Calculated properties

compound	symmetry	system	theory	result
Ni(O$_2$)$_2$F$_2$	Pca2$_1$	(110) surface plane, O-terminated, with O and O beneath	r2SCAN+rVV10	magnetic moment within the atomic spheres of the uppermost O atoms 0.48 μB; magnetic moment within the atomic spheres of the uppermost Ni atoms 1.40 μB
manganese gallium germanide MnGaGe	P4/nmm	(111) surface plane, GaGe-terminated, with 2 Mn beneath	r²SCAN	magnetic moment within the atomic spheres of the uppermost Mn atoms 3.61 μB
Mn$_2$GeC	P6$_3$/mmc	(10$\bar{1}$0) surface plane, terminated by Ge (out of Mn$_2$Ge), with 2 Mn (out of Mn$_2$Ge) and 2 C beneath	r²SCAN	magnetic moment within the atomic spheres of the uppermost Mn atoms 2.89 μB
K2NiF4-type Sr$_2$MnO$_4$	-	(110) surface plane, terminated by a half-occupied layer of O, with Sr$_2$MnO$_2$ beneath	r2SCAN+U	magnetic moment within the atomic spheres of the uppermost Mn atoms 2.39 μB
C6H4Cl2CuN2S	P21/m	(100) surface, ending in 2 Cl over C4N2H2S	r2SCAN+rVV10	magnetic moment within the atomic spheres of the uppermost Cu atoms 0.60 μB
zinc molybdenum oxide ZnMo$_2$O$_4$	Fd$\bar{3}$m	(110) surface plane, terminated by a half-occupied layer of MoO$_2$, with ZnMoO$_2$, MoO$_2$ and ZnMoO$_2$ beneath	r2SCAN+U	magnetic moment within the atomic spheres of the uppermost Mo atoms 1.93 μB
Ag6BiF12	P-1	(001) surface, ending in F over Ag and F	r²SCAN	magnetic moment within the atomic spheres of the uppermost Ag atoms 0.45 μB
intermetallic Ti$_2$VAl$_3$	Cmmm	(110) surface plane, terminated by a half-occupied layer of V, with Al beneath	r²SCAN	magnetic moment within the atomic spheres of the uppermost V atoms 2.40 μB